DFT results

reactant-complex minimum on the gas-phase potential energy surface for the protolysis MoBr<sub>4</sub> + (CH<sub>3</sub>)<sub>3</sub>CNH<sub>2</sub> → Mo((CH<sub>3</sub>)<sub>3</sub>CNH)Br<sub>3</sub> + HBr, 2S+1 = 3 by ωB97X-D3(BJ) => r_H–Br (bond formed during the reaction) 2.69 Å, H-Br Mayer bond order (bond formed by the reaction) 0.00